Q: What does HSE06 ΔSCF on r2SCAN+rVV10 geometries give for an N atom (in C2H6N; bonded to 2 C, and to Si of the surface) of the adsorbed product of the step HfCp(NMe2)3 → Hf(C5H5)(NMe2)2* + NMe2* on bare (100)-oriented silicon surface with asymmetric dimers in a primitive (2×2) pattern (coverage 0.85 per nm²) (remark: not checked against measurements; the product may have lower forms)?
A: The core-level N 1s binding-energy shift (relative to N bonded to 2 C and Hf in gaseous HfCp(NMe2)3, a mean over 3 such atoms) is 0.24 eV.

Q: What does PBEsol ΔSCF on HSE06 geometries give for an N atom (bonded to 3 Si at 1.71 to 1.79 Å; 4.9 Å from the defect's centre; 0.2 Å into the amorphous Si3N4 from the interface) at interstitial H (charge -1; 0.8 Å into the Si from the interface) in a stack of Si3N4/Si(001) interface (remark: atoms' shifts narrowly missed their lab check; one small model of the interface)?
A: The core-level N 1s binding-energy shift (relative to the same atom without the defect) is -0.25 eV, the initial-state part of the N 1s shift (relative to the same atom without the defect) is -0.30 eV and the final-state (screening) part of the N 1s shift (relative to the same atom without the defect) is 0.05 eV.

Task: estimate the PBEsol ΔSCF on HSE06 geometries result for an N atom (bonded to 3 Ga at 1.85 Å; 2.1 Å from the defect's centre; 3.5 Å into the GaN from the interface at the N face (000-1) of GaN) at a Ga vacancy (charge -2; spin moment 1 μB; 4.2 Å into the GaN from the interface at the N face (000-1) of GaN) in a stack of Al2O3/GaN(0001) (remark: atoms' shifts narrowly missed their lab check; one small model of the interface; the glass has partly ordered; the mean of any spin-split line).
Answer: core-level N 1s binding-energy shift (relative to the same atom without the defect) -2.05 eV

Task: estimate the HSE06 ΔSCF on r2SCAN geometries result for the (Si_{Ga}–In_{Ga}) defect complex in GaN (charge +1, atom: N with 1 Si at 1.76 Å, 2 Ga at 1.99 to 2.00 Å and 1 In at 2.15 Å, 1.8 Å from the defect) (remark: such values missed their lab check).
Answer: core-level N 1s binding-energy shift (relative to the perfect crystal) 0.74 eV

Task: estimate the PBEsol ΔSCF on r2SCAN geometries result for the (P_{Si}–P_{Si}) defect complex in sinoite (Si2N2O) (charge 0, atom: N with 1 P at 1.53 Å and 1 Si at 1.66 Å, 1.5 Å from the defect) (remark: such values missed their lab check).
Answer: core-level N 1s binding-energy shift (relative to the perfect crystal) -1.28 eV

Q: What does r2SCAN ΔSCF on HSE06 geometries give for an N atom (bonded to 4 Ga at 1.91 to 2.00 Å; 2.0 Å from the defect's centre; 1.5 Å into the GaN from the interface at the Ga face (0001) of GaN) at a Ga dangling bond (backed by three N) (charge 0; spin moment 1 μB; 0.7 Å into the GaN from the interface at the Ga face (0001) of GaN) in a stack of HfO2 on GaN(0001) (remark: atoms' shifts narrowly missed their lab check; one small model of the interface; the mean of any spin-split line)?
A: The core-level N 1s binding-energy shift (relative to the same atom without the defect) is -0.09 eV.

Task: estimate the r2SCAN ΔSCF on r2SCAN+rVV10 geometries result for an N atom (in a molecule with no bond to the surface; bonded to H, C and Si; accepting an H bond from O) of intact adsorbed SiH2(NHtBu)2 on hydroxylated α-Al2O3(0001) (15.3 bridging OH/nm²) (coverage 0.73 per nm²) (remark: not checked against measurements).
Answer: core-level N 1s binding-energy shift (relative to N bonded to H, C and Si in gaseous SiH2(NHtBu)2) -0.68 eV, initial-state part of the N 1s shift (relative to N bonded to H, C and Si in gaseous SiH2(NHtBu)2) 0.18 eV and final-state (screening) part of the N 1s shift (relative to N bonded to H, C and Si in gaseous SiH2(NHtBu)2) -0.86 eV

Task: estimate the r2SCAN ΔSCF on r2SCAN+rVV10 geometries result for an N atom (in C2H6N; bonded to 2 C, and to Ir of the surface) of reacted ZrCp(NMe2)3 (split into C9H17N2Zr (on Ir) and C2H6N (on Ir)) on uncovered (111) face of iridium (coverage 0.98 per nm²) (remark: not checked against measurements; other products may be lower).
Answer: core-level N 1s binding-energy shift (relative to N bonded to 2 C and Zr in gaseous ZrCp(NMe2)3, a mean over 3 such atoms, after adding the adsorbate-free surface's work function) 0.29 eV, initial-state part of the N 1s shift (relative to N bonded to 2 C and Zr in gaseous ZrCp(NMe2)3, a mean over 3 such atoms, after adding the adsorbate-free surface's work function) 3.23 eV and final-state (screening) part of the N 1s shift (relative to N bonded to 2 C and Zr in gaseous ZrCp(NMe2)3, a mean over 3 such atoms, after adding the adsorbate-free surface's work function) -2.94 eV

Q: What does r2SCAN ΔSCF give for Hf on Si's site next to P on Si's site in beta-Si3N4 (space group P63/m) (charge +1, atom: N with 1 P at 1.60 Å, 1 Si at 1.73 Å and 1 Hf at 2.04 Å, 1.6 Å from the defect) (remark: such values missed their lab check)?
A: The core-level N 1s binding-energy shift (relative to the same site in the perfect crystal) is 0.69 eV, the core-level N 1s binding-energy shift (relative to the mean over N's sites in the perfect crystal) is 0.38 eV, the initial-state part of the N 1s shift (relative to the same site in the perfect crystal) is 0.82 eV and the final-state (screening) part of the N 1s shift (relative to the same site in the perfect crystal) is -0.13 eV.

Q: What does HSE06 ΔSCF give for an N atom (bonded to 4 Ga at 1.93 to 1.97 Å; 3.2 Å from the defect's centre; 3.6 Å into the GaN from the interface at the N face (000-1) of GaN) at an N vacancy (charge +1; 3.6 Å into the GaN from the interface at the N face (000-1) of GaN) in a stack of pseudomorphic Al0.25Ga0.75N on GaN(0001) (remark: atoms' shifts narrowly missed their lab check; one small model of the interface; the alloy is an ordered stand-in)?
A: The core-level N 1s binding-energy shift (relative to the mean line inside the GaN without the defect) is 0.39 eV.

Task: estimate the PBEsol ΔSCF on r2SCAN+rVV10 geometries result for an N atom (bonded to 2 H and N, and to Hf of the surface; donating an H bond to F; one of 2 alike) of intact adsorbed N2H4 on surface-fluorinated (-111)-oriented monoclinic HfO2 (fluorine areal density 18.3 nm⁻²) (coverage 0.76 per nm²) (remark: not checked against measurements; the surface is metastable, as it has a lower form; a bond of the surface opens).
Answer: core-level N 1s binding-energy shift (relative to N bonded to 2 H and N in gaseous N2H4) 1.74 eV

Q: What does PBEsol ΔSCF on r2SCAN+rVV10 geometries give for an N atom (bonded to 2 H and C, and to Cu of the surface; one of 2 alike) of intact adsorbed ethylenediamine on uncovered (111) face of copper (coverage 1.14 per nm²) (remark: not checked against measurements)?
A: The core-level N 1s binding-energy shift (relative to N bonded to 2 H and C in gaseous ethylenediamine, a mean over 2 such atoms, after adding the adsorbate-free surface's work function) is 0.05 eV.

Q: What does PBEsol ΔSCF on r2SCAN+rVV10 geometries give for an N atom (in F2N; bonded to 2 F, and to Ge of the surface) of reacted NF3 (split into F2N (on Ge) and F (on Si)) on Si0.5Ge0.5(100) with all dimers as OH–Si–Ge–H, alternating in orientation along the row (coverage 0.82 per nm²) (remark: not checked against measurements; one random arrangement of the alloy; other products may be lower; less sure, as electrons probably drifted into a level that the hole pulls down)?
A: The core-level N 1s binding-energy shift (relative to N bonded to 3 F in gaseous NF3) is -7.86 eV.

Task: estimate the PBEsol ΔSCF on r2SCAN+rVV10 geometries result for an N atom (bonded to 2 C and Hf, and to Si of the surface) of intact adsorbed Hf(NEt2)4 on amorphous SiO2 with 4.1 F per nm² (coverage 0.69 per nm²) (remark: not checked against measurements; one small patch, and a learned potential made the glass; the surface is metastable, as it has a lower form).
Answer: core-level N 1s binding-energy shift (relative to N bonded to 2 C and Hf in gaseous Hf(NEt2)4) 2.11 eV

Task: estimate the r2SCAN ΔSCF on r2SCAN+rVV10 geometries result for an N atom (in C5H16NSi2; bonded to H and 2 Si, and to Al of the surface) of reacted SiMe3(NHSiMe3) (split into C5H16NSi2 (on Al and N) and CH3 (on Al)) on AlN(10-10) (clean surface) (coverage 0.59 per nm²) (remark: not checked against measurements; other products may be lower).
Answer: core-level N 1s binding-energy shift (relative to N bonded to H and 2 Si in gaseous SiMe3(NHSiMe3)) 0.87 eV, initial-state part of the N 1s shift (relative to N bonded to H and 2 Si in gaseous SiMe3(NHSiMe3)) 2.17 eV and final-state (screening) part of the N 1s shift (relative to N bonded to H and 2 Si in gaseous SiMe3(NHSiMe3)) -1.30 eV

Q: What does PBEsol ΔSCF on HSE06 geometries give for an N atom (bonded to 1 H at 1.02 Å and 2 Si at 1.75 to 1.81 Å; 2.7 Å from the defect's centre; 2.2 Å into the amorphous Si3N4 from the interface at the N face (000-1) of Al0.25Ga0.75N) at an N vacancy (charge 0; spin moment 1 μB; 3.7 Å into the amorphous Si3N4 from the interface at the N face (000-1) of Al0.25Ga0.75N) in a stack of Si3N4/Al0.25Ga0.75N (polar faces) (remark: atoms' shifts narrowly missed their lab check; one small model of the interface; the mean of any spin-split line; the carrier is trapped on other atoms nearby; includes this model's interface dipole)?
A: The core-level N 1s binding-energy shift (relative to the mean line inside the Al0.25Ga0.75N without the defect) is 0.50 eV.

Task: estimate the PBEsol ΔSCF on r2SCAN+rVV10 geometries result for an N atom (in C6H18N3Sn; bonded to 2 C and Sn, and to Ti of the surface; one of 3 alike) of the adsorbed product of the step Sn(NMe2)4 → Sn(NMe2)3* + NMe2* on TiN(100) (clean surface) (coverage 0.86 per nm²) (remark: not checked against measurements; the product may have lower forms; the hole is probably overscreened in this small cell).
Answer: core-level N 1s binding-energy shift (relative to N bonded to 2 C and Sn in gaseous Sn(NMe2)4, after adding the adsorbate-free surface's work function) -1.45 eV

Q: What does HSE06 ΔSCF on r2SCAN+rVV10 geometries give for an N atom (bonded to 2 N, and to Ti of the surface) of intact adsorbed benzotriazole on hydroxylated anatase TiO2(001), with 4.7 terminal OH per nm² (coverage 0.78 per nm²) (remark: not checked against measurements; the real surface's full reconstruction is left out)?
A: The core-level N 1s binding-energy shift (relative to N bonded to 2 N in gaseous benzotriazole) is 0.28 eV.

Q: What does RPBE ΔSCF on r2SCAN+rVV10 geometries give for an N atom (in C6H18N3Si; bonded to 2 C and Si; N-C 1.45 Å, N-Si 1.72 Å) of reacted SiH(NMe2)3 (split into C6H18N3Si (on Si) and H (on Ni)) on clean NiSi(010) surface (indexed in Pnma with b as the shortest axis) (coverage 0.89 per nm²) (remark: not checked against measurements; the thin slab distorts; the surface is metastable, as it has a lower form; other products may be lower; the hole is probably overscreened in this small cell)?
A: The core-level N 1s binding-energy shift (relative to N bonded to 2 C and Si in gaseous SiH(NMe2)3, after adding the adsorbate-free surface's work function) is 0.04 eV.

Q: What does HSE06 ΔSCF on r2SCAN+rVV10 geometries give for an N atom (bonded to 2 C and Ti; one of 2 alike) of intact adsorbed Ti(NMe2)4 on bare, unpassivated (-111) surface of the monoclinic polymorph of ZrO2 (coverage 0.75 per nm²) (remark: not checked against measurements)?
A: The core-level N 1s binding-energy shift (relative to N bonded to 2 C and Ti in gaseous Ti(NMe2)4) is -0.43 eV.

Q: What does r2SCAN ΔSCF on r2SCAN+rVV10 geometries give for an N atom (in H3N2; bonded to H and N, and to 2 W of the surface) of the adsorbed product of the step N2H4 → NHNH2* + H* (N2H4 dissociates at a bond to H) on half-monolayer (2×1) phase of O in triply coordinated sites on W(110) (coverage 0.88 per nm²) (remark: not checked against measurements; the product may have lower forms)?
A: The core-level N 1s binding-energy shift (relative to N bonded to 2 H and N in gaseous N2H4, after adding the adsorbate-free surface's work function) is -1.37 eV, the initial-state part of the N 1s shift (relative to N bonded to 2 H and N in gaseous N2H4, after adding the adsorbate-free surface's work function) is 2.53 eV and the final-state (screening) part of the N 1s shift (relative to N bonded to 2 H and N in gaseous N2H4, after adding the adsorbate-free surface's work function) is -3.90 eV.

Q: What does HSE06 ΔSCF on r2SCAN+rVV10 geometries give for an N atom (in C2H6N; bonded to 2 C, and to Ga of the surface) of the adsorbed product of the step Hf(NMe2)3* → Hf(NMe2)2* + NMe2* (earlier: Hf(NMe2)4 dissociates at its bond to NMe2) on InGaZnO4 (amorphous, bare surface) (coverage 0.86 per nm²) (remark: not checked against measurements; one small patch, and a learned potential made the glass; the product may have lower forms)?
A: The core-level N 1s binding-energy shift (relative to N bonded to 2 C and Hf in gaseous Hf(NMe2)4) is 0.59 eV.

Q: What does r2SCAN ΔSCF on r2SCAN+rVV10 geometries give for an N atom (in H8NSi3; bonded to 3 Si, and to Ga of the surface) of reacted trisilylamine (split into H8NSi3 (on Ga and O) and H (on Ga)) on bare (010) face of beta-Ga2O3 (coverage 0.73 per nm²) (remark: not checked against measurements; the surface is metastable, as it has a lower form; other products may be lower)?
A: The core-level N 1s binding-energy shift (relative to N bonded to 3 Si in gaseous SiH3(NSi2H6)) is 1.12 eV, the initial-state part of the N 1s shift (relative to N bonded to 3 Si in gaseous SiH3(NSi2H6)) is 2.57 eV and the final-state (screening) part of the N 1s shift (relative to N bonded to 3 Si in gaseous SiH3(NSi2H6)) is -1.45 eV.

Task: estimate the HSE06 ΔSCF result for an N atom (bonded to 3 Si at 1.73 to 1.77 Å; 2.8 Å from the defect's centre; 0.3 Å into the amorphous SiO2 from the interface) at a regular Si-Si bond with added S (charge 0; 0.9 Å into the Si from the interface) in a stack of nitrided SiO2 on Si(001) (remark: atoms' shifts narrowly missed their lab check; one small model of the interface).
Answer: core-level N 1s binding-energy shift (relative to the same atom without the defect) -0.11 eV